Calculated properties

Within binary-encounter-Bethe (BEB) theory on Hartree-Fock orbitals with an ωB97M-V threshold, gaseous InH(NMe2)2 (name: bis(dimethylamido)hydridoindium) (remark: not checked against measurements) is found to have a total electron-impact ionization cross section at 50 eV of 18.7 Å², a total electron-impact ionization cross section at 70 eV of 20.0 Å², a total electron-impact ionization cross section at 100 eV of 19.7 Å², a total electron-impact ionization cross section at 200 eV of 15.9 Å², a total electron-impact ionization cross section at 500 eV of 9.49 Å² and a total electron-impact ionization cross section at 1000 eV of 5.81 Å².

gaseous Re(OMe) (name: methoxorhenium) was studied in binary-encounter-Bethe (BEB) theory on Hartree-Fock orbitals with an ωB97M-V threshold (remark: not checked against measurements; Hartree-Fock's electronic state may differ from DFT's), where its total electron-impact ionization cross section at 50 eV equals 9.30 Å², its total electron-impact ionization cross section at 70 eV equals 9.71 Å², its total electron-impact ionization cross section at 100 eV equals 9.44 Å², its total electron-impact ionization cross section at 200 eV equals 7.58 Å², its total electron-impact ionization cross section at 500 eV equals 4.52 Å² and its total electron-impact ionization cross section at 1000 eV equals 2.76 Å².

gaseous TiCp (name: (cyclopentadienyl)titanium) was studied in binary-encounter-Bethe (BEB) theory on Hartree-Fock orbitals with an ωB97M-V threshold (remark: not checked against measurements; Hartree-Fock's electronic state may differ from DFT's; a ground state's spin is unsure), where its total electron-impact ionization cross section at 50 eV equals 14.8 Å², its total electron-impact ionization cross section at 70 eV equals 15.2 Å², its total electron-impact ionization cross section at 100 eV equals 14.5 Å², its total electron-impact ionization cross section at 200 eV equals 11.3 Å², its total electron-impact ionization cross section at 500 eV equals 6.64 Å² and its total electron-impact ionization cross section at 1000 eV equals 4.03 Å².

gaseous Hf(NMe2)3(OEt) (name: tris(dimethylamido)(ethoxo)hafnium) was studied in binary-encounter-Bethe (BEB) theory on Hartree-Fock orbitals with an ωB97M-V threshold (remark: not checked against measurements; Hartree-Fock's electronic state may differ from DFT's), where its total electron-impact ionization cross section at 50 eV equals 31.6 Å², its total electron-impact ionization cross section at 70 eV equals 34.0 Å², its total electron-impact ionization cross section at 100 eV equals 33.4 Å², its total electron-impact ionization cross section at 200 eV equals 26.8 Å², its total electron-impact ionization cross section at 500 eV equals 15.9 Å² and its total electron-impact ionization cross section at 1000 eV equals 9.66 Å².